Calculated properties

formula & space group & system & method & remark & result \\
\hline
zircon-type ZrSiO4 & - & H_i center, charge -1, C2h symmetry, atom: the defect's H, with 2 Si as neighbours & r2SCAN & - & single-atom (Einstein) wavenumber (stiffest axis, with all other atoms held) 2120 cm-1; single-atom (Einstein) wavenumber (middle axis, with all other atoms held) 1408 cm-1; single-atom (Einstein) wavenumber (softest axis, with all other atoms held) 962 cm-1 \\
α-gallium mononitride & - & F_N–Fe_Ga complex, charge +2, Cs symmetry, atom: the defect's F, with 1 Fe and 3 Ga as neighbours & HSE06 at r2SCAN's lattice & - & single-atom (Einstein) wavenumber (stiffest axis, with all other atoms held, 72-site cell, one k-point) 284 cm-1 \\
bixbyite scandium(III) oxide & - & Al_Sc center, charge -1, C1 but nearly S6 symmetry, atom: the defect's Al, with 6 O as neighbours & PBEsol at r2SCAN's lattice & - & single-atom (Einstein) wavenumber (stiffest axis, with all other atoms held) 392 cm-1 \\
monoclinic hafnium dioxide & - & S_O–Sr_Hf complex, charge +2, at a 3-fold site of O, C1 symmetry, atom: the defect's S, with 2 O, 4 Hf and 1 Sr as neighbours & HSE06 at r2SCAN's lattice & - & single-atom (Einstein) wavenumber (stiffest axis, with all other atoms held) 566 cm-1 \\
monoclinic ZrO2 & P21/c & Si on Zr's site next to a vacancy of Zr, charge -4, C1 symmetry, atom: the defect's Si, with 4 O and 1 Zr as neighbours & r2SCAN & - & single-atom (Einstein) wavenumber (stiffest axis, with all other atoms held) 763 cm-1; single-atom (Einstein) wavenumber (middle axis, with all other atoms held) 673 cm-1; single-atom (Einstein) wavenumber (softest axis, with all other atoms held) 516 cm-1 \\
zinc-blende GaAs & F-43m & B on Ga's site next to O on As's site, charge -1, Cs symmetry, atom: the defect's B, with 1 O and 2 As as neighbours & r2SCAN & - & single-atom (Einstein) wavenumber (stiffest axis, with all other atoms held) 1050 cm-1; single-atom (Einstein) wavenumber (middle axis, with all other atoms held) 525 cm-1; single-atom (Einstein) wavenumber (softest axis, with all other atoms held) 376 cm-1 \\
wurtzite aluminium nitride & - & Li_Al–Si_Al complex, charge -1, C1 symmetry, atom: the defect's Si, with 4 N as neighbours & r2SCAN & - & single-atom (Einstein) wavenumber (stiffest axis, with all other atoms held) 612 cm-1; single-atom (Einstein) wavenumber (middle axis, with all other atoms held) 531 cm-1; single-atom (Einstein) wavenumber (softest axis, with all other atoms held) 519 cm-1 \\
diamond (carbon) & - & Al_C–C_i complex, charge -2, Cs symmetry, atom: the defect's C, with 3 C as neighbours & r2SCAN & the defect has a further local mode, which wasn't calculated & single-atom (Einstein) wavenumber (stiffest axis, with all other atoms held) 1461 cm-1; single-atom (Einstein) wavenumber (middle axis, with all other atoms held) 1286 cm-1; single-atom (Einstein) wavenumber (softest axis, with all other atoms held) 579 cm-1 \\
diamond-cubic Ge & Fd-3m & Sb on Ge's site next to interstitial O, at the measured lattice, charge +1, C1 symmetry, atom: the defect's O, with 2 Ge as neighbours & r2SCAN & - & single-atom (Einstein) wavenumber (stiffest axis, with all other atoms held) 799 cm-1; single-atom (Einstein) wavenumber (middle axis, with all other atoms held) 355 cm-1; single-atom (Einstein) wavenumber (softest axis, with all other atoms held) 106 cm-1 \\
3C-carborundum & #216 & B_Si–B_Si complex, 3C polytype, charge 0, Cs symmetry, atom: the defect's B with the longer distance to its nearest C, with 3 C as neighbours & r2SCAN & - & single-atom (Einstein) wavenumber (stiffest axis, with all other atoms held) 745 cm-1; single-atom (Einstein) wavenumber (middle axis, with all other atoms held) 741 cm-1; single-atom (Einstein) wavenumber (softest axis, with all other atoms held) 586 cm-1 \\
cubic gallium monophosphide & - & N_P–v_P complex, charge +1, C1 symmetry, atom: the defect's N, with 4 Ga as neighbours & r2SCAN & - & single-atom (Einstein) wavenumber (stiffest axis, with all other atoms held) 527 cm-1; single-atom (Einstein) wavenumber (middle axis, with all other atoms held) 450 cm-1; single-atom (Einstein) wavenumber (softest axis, with all other atoms held) 418 cm-1 \\
cubic indium sesquioxide & - & Mo_In–N_O complex, charge +1, C1 symmetry, atom: the defect's N, with 1 Mo, 3 In and 2 O as neighbours & r2SCAN & - & single-atom (Einstein) wavenumber (stiffest axis, with all other atoms held) 809 cm-1; single-atom (Einstein) wavenumber (middle axis, with all other atoms held) 390 cm-1; single-atom (Einstein) wavenumber (softest axis, with all other atoms held) 353 cm-1 \\
cubic aluminium arsenide & - & v_As–H_i complex, charge 0, C2v symmetry, atom: the defect's H, with 2 Al as neighbours & r2SCAN & the cell may be too small; may depend on the cell's size and k-points & single-atom (Einstein) wavenumber (stiffest axis, with all other atoms held) 1092 cm-1; single-atom (Einstein) wavenumber (middle axis, with all other atoms held) 703 cm-1; single-atom (Einstein) wavenumber (softest axis, with all other atoms held) 676 cm-1 \\
boron nitride (BN) & #216 & C_B–v_B complex, charge -1, Cs symmetry, atom: the defect's C, with 4 N as neighbours & HSE06 at r2SCAN's lattice & - & single-atom (Einstein) wavenumber (stiffest axis, with all other atoms held) 1051 cm-1 \\
magnesium monoxide (MgO) & #225 & N_O–Ti_Mg complex, charge 0, C4v symmetry, atom: the defect's N, with 1 Ti and 5 Mg as neighbours & r2SCAN & - & single-atom (Einstein) wavenumber (stiffest axis, with all other atoms held) 706 cm-1; single-atom (Einstein) wavenumber (middle axis, with all other atoms held) 551 cm-1; single-atom (Einstein) wavenumber (softest axis, with all other atoms held) 551 cm-1 \\
sinoite (disilicon dinitride oxide) & - & F_O–P_Si complex, charge -2, C1 symmetry, atom: the defect's F, with 1 Si as neighbours & RPBE at r2SCAN's lattice & - & single-atom (Einstein) wavenumber (stiffest axis, with all other atoms held) 706 cm-1 \\